Calculated properties

La2Mo2O7 (space group No. 141), Se substituting for O (SeO) (next to 2 Mo), substitution level 1/28 by HISS -> total spin moment m_s of the cell 16 μB, largest on-site spin moment 1.380 μB